Simulation summary

r2SCAN meta-GGA gives Ac1 Al1 Li2 S1 Se2 Te1 [P1] a direction-averaged optical dielectric constant of 5.833 and a direction-averaged n(0) of 2.415.

r2SCAN+D3(BJ) gives Ba5 O8 Sr1 Zr1 [Immm] a direction-averaged optical dielectric constant of 3.642 and a direction-averaged n(0) of 1.909.

DFT (PBEsol) gives rock-salt NaCl [Fm-3m] a direction-averaged optical dielectric constant of 2.568, a direction-averaged n(0) of 1.603 and a birefringence n$_∥$ − n$_⊥$ relative to the optic axis of 0.000. When it is measured, the electronic permittivity is 2.25 (table mostly at 300 K) and the refractive index is 1.522 (at 3800 nm).

r2SCAN meta-GGA gives F4 O1 Rb2 S1 Te1 [Cm] a direction-averaged optical dielectric constant of 2.497 and a direction-averaged n(0) of 1.580.